| compound | system | functional | remark | Bader charge of Mo (ground state) [e] | Bader charge of Mo (with the core hole, counting its charge) [e] |
|---|---|---|---|---|---|
| uncovered (110) face of molybdenum | surface Mo atom (bonded to 10 Mo, and to S of the adsorbate; level with the adsorbate-free surface's top heavy atom; one of 2 alike) beside reacted MeSH (split into CH3S (on Mo) and H (on Mo)), adsorbed at an areal density of 0.89/nm² | r²SCAN on r²SCAN+rVV10 geometries | other products may be lower | 0.12 | -0.32 |